Calculated properties

Formula, Space group, Case, Method, Remark, Formation energy [eV/atom]
HfNiZn2, F-43m, -, DFT-LDA, -, -0.3
Hf1 Se2 Te2 Zr1, "P-3m1, #164", -, r2SCAN+D3(BJ), -, -1.3
TiTaCr4, F-43m, -, r2SCAN meta-GGA, -, 0.0
Al2 Br6 Pb1, "R3, #146", -, PBEsol+D3(BJ), doubtful: it includes the strain energy of another functional's geometry, -1.1
Sn2Sb2Te5, P-3m1, -, mBEEF, doubtful: it includes the strain energy of another functional's geometry, -0.2
C4 Nb1 V3, "Pmm2, #25", -, PET-OMat-S (machine-learned potential), -, 0.1
Hf1 Re1 Ti2, "Immm, #71", -, AM05, doubtful: it includes the strain energy of another functional's geometry, -0.2
ZrHfNb2N4, P3m1, -, OFR2, -, -1.6
Mo3 N4 W1, "P-6m2, #187", -, r2SCAN meta-GGA, -, -0.4
Hf1 La2 Mg1 O6, "R-3, #148", -, HSE06 hybrid DFT, -, -3.4
Au1 Bi1 Sn1, "F-43m, #216", -, rSCAN, -, 0.0
Mg3 S4 Te1 Zn2, "P1, #1", -, OFR2, doubtful: it includes the strain energy of another functional's geometry, -1.1
B4 Ti1 Y1, "Pmmm, #47", superlattice period 1 + 1, MS0, doubtful: it includes the strain energy of another functional's geometry, -0.7
CaY2Al9, R-3m, -, HSE06 hybrid DFT, doubtful: it includes the strain energy of another functional's geometry, -0.4
Al1 Mo2 N4 Ti1, "P3m1, #156", -, MS1, doubtful: it includes the strain energy of another functional's geometry, -0.7
Ag3 F2 Se1, "Immm, #71", -, MS-PBEl, doubtful: it includes the strain energy of another functional's geometry, -0.6
In1 Li1 Ti1 Zr1, "P4mm, #99", -, GGA-PBEsol, -, 0.0
Ti6Ga2BC, C2/m, -, DFT-LDA, doubtful: it includes the strain energy of another functional's geometry, -0.6
Lu1 O2 Rb1, "R-3m, #166", -, N12, -, -2.4
Ca2 Li3, "P-3m1, #164", -, WC, -, 0.1
Cd1 Hg1 S7 Zn5, "R3m, #160", -, r2SCAN+D3(BJ)+SOC, doubtful: it includes the strain energy of another functional's geometry, -0.9
In5SnSb3Te, P1, -, HSE06 hybrid DFT, -, -0.2
Cu2 Ru1 Sc3, "P4/mmm, #123", -, GGA-PBEsol, -, -0.4
Br1 Ca1 I2 K1, "P1, #1", -, PET-OMat-S (machine-learned potential), -, -1.8
CaHgSe2, R-3m, -, GGA-PBEsol, -, -1.0
HfTi2C2, R-3m, -, PET-MAD-S 1.6 (machine-learned potential), -, -0.9
Ca2 Ni2 Rh1, "Immm, #71", -, HSE06 hybrid DFT, doubtful: it includes the strain energy of another functional's geometry, -0.2
Cs2 Pb2 S2 Se2 Sr1, "C2/m, #12", -, DFT-LDA, -, -1.1
Fe2 Ni1 Pt1, "R-3m, #166", -, GGA-PBEsol, -, 0.0
Ca2 I1 O6 Sc1, "R3, #146", -, GGA-PBEsol, -, -2.3
Pb1 Sr4 Te5, "I4/m, #87", -, MACE-MPA-0 (machine-learned potential), -, -1.5
Hf2 Si6 W1, "C222, #21", -, rMS-RPBEl, -, -0.4